amorphous InGaZnO₄, O atom (bonded to 2 In, 1 Ga and 1 Zn; 2.88 Å from the defect) at an O vacancy (charge 0; the missing O was bonded to 3 In and 1 Ga; nearest metals Ga at 1.8 Å, In at 2.0 Å, In at 2.3 Å, In at 2.6 Å and Ga at 3.6 Å) by LAK on r²SCAN geometries (remark: such values missed their lab check; a learned potential made the glass; it may ionize in a larger cell) => C_Q(¹⁷O) 4.15 MHz
amorphous In-Ga oxide (In:Ga = 1:1), O atom (bonded to 3 In at 2.10 to 2.18 Å), defect-free, quenched sample 4 by r²SCAN (remark: such values missed their lab check; a learned potential made the glass) => C_Q(¹⁷O) 5.64 MHz, quadrupolar asymmetry 0.14
a-In–Ga–Zn–O with cation ratio In:Ga:Zn = 1:4:1, O atom (bonded to 2 In and 2 Ga; 2.33 Å from the defect) at an O vacancy (charge +2; the missing O was bonded to 1 In and 2 Ga; nearest metals Ga at 2.4 Å, In at 2.5 Å, Ga at 2.9 Å, Ga at 2.9 Å and Ga at 3.3 Å) by HSE06 on r²SCAN geometries (remark: such values missed their lab check; a learned potential made the glass) => C_Q(¹⁷O) 2.42 MHz
amorphous In₂O₃, O atom (bonded to 4 In; 2.81 Å from the defect) at an O vacancy holding one H (charge +1; as H on metal; the missing O was bonded to 4 In; nearest metals In at 2.2 Å, In at 2.2 Å, In at 2.4 Å, In at 2.6 Å and In at 3.6 Å) by r²SCAN (remark: such values missed their lab check; a learned potential made the glass; includes a lasting rearrangement of the glass) => C_Q(¹⁷O) -1.81 MHz, quadrupolar asymmetry 0.31
a-In–Ga–Zn–O with cation ratio In:Ga:Zn = 10:1:1, O atom (bonded to 4 In; to 3 In without the defect; 2.66 Å from the defect) at interstitial H (charge -1; as H on metal; nearest metals In at 1.8 Å, In at 2.1 Å, In at 2.8 Å, In at 2.8 Å and In at 2.8 Å) by r²SCAN (remark: such values missed their lab check; a learned potential made the glass; usually not the lowest form at this charge) => C_Q(¹⁷O) 2.85 MHz, quadrupolar asymmetry 0.43
a-In–Ga–Zn–O with cation ratio In:Ga:Zn = 4:2:3, O atom (bonded to 4 In; 3.00 Å from the defect) at interstitial H (charge +1; as a hydroxyl; nearest metals In at 2.7 Å, Ga at 2.7 Å, In at 2.8 Å, In at 2.8 Å and Ga at 3.2 Å) by r²SCAN (remark: such values missed their lab check; a learned potential made the glass) => C_Q(¹⁷O) 1.90 MHz, quadrupolar asymmetry 0.65
amorphous Ga-Zn-O with Ga:Zn = 2:1, O atom (bonded to 3 Ga; 2.83 Å from the defect) at an O vacancy holding two H (charge 0; as two H on metals; the missing O was bonded to 3 Ga; nearest metals Ga at 1.9 Å, Ga at 2.0 Å, Ga at 2.4 Å, Ga at 3.3 Å and Ga at 3.4 Å) by r²SCAN (remark: such values missed their lab check; a learned potential made the glass) => C_Q(¹⁷O) 5.99 MHz, quadrupolar asymmetry 0.33
amorphous In-Ga-O with In:Ga = 3:1, O atom (bonded to 4 In at 2.12 to 2.24 Å), melt-quench model no. 2, without defects by r²SCAN (remark: such values missed their lab check; a learned potential made the glass) => C_Q(¹⁷O) -2.34 MHz, quadrupolar asymmetry 0.46
a-In–Ga–Zn–O with cation ratio In:Ga:Zn = 1:1:4, O atom (bonded to 1 Ga and 2 Zn; 2.98 Å from the defect) at an O vacancy (charge +2; the missing O was bonded to 1 Ga and 3 Zn; nearest metals Zn at 1.8 Å, Zn at 2.3 Å, Zn at 2.3 Å, Ga at 2.3 Å and Ga at 3.2 Å) by HSE06 on r²SCAN geometries (remark: such values missed their lab check; a learned potential made the glass; includes a lasting rearrangement of the glass) => C_Q(¹⁷O) 4.53 MHz
a-In–Ga–Zn–O with cation ratio In:Ga:Zn = 2:2:1, O atom (bonded to 2 In and 1 Ga at 1.83 to 2.17 Å), melt-quench model no. 6, without defects by LAK on r²SCAN geometries (remark: such values missed their lab check; a learned potential made the glass) => C_Q(¹⁷O) 4.54 MHz
amorphous In-Ga-Zn oxide (In:Ga:Zn = 1:1:2), O atom (bonded to 2 In and 2 Zn; 2.60 Å from the defect) at an O vacancy holding one H (charge +1; as H on metal; the missing O was bonded to 2 Ga and 1 Zn; nearest metals Ga at 1.7 Å, Ga at 1.9 Å, Zn at 2.0 Å, In at 3.2 Å and Zn at 3.4 Å) by HSE06 on r²SCAN geometries (remark: such values missed their lab check; a learned potential made the glass) => C_Q(¹⁷O) 1.97 MHz
amorphous In-Ga-Zn oxide (In:Ga:Zn = 1:3:2), O atom (bonded to 2 Ga and 2 Zn; 2.86 Å from the defect) at an O vacancy (charge 0; the missing O was bonded to 3 Ga; nearest metals Ga at 1.4 Å, Ga at 1.6 Å, Ga at 3.3 Å, Zn at 3.3 Å and Zn at 3.3 Å) by LAK on r²SCAN geometries (remark: such values missed their lab check; a learned potential made the glass) => C_Q(¹⁷O) 2.91 MHz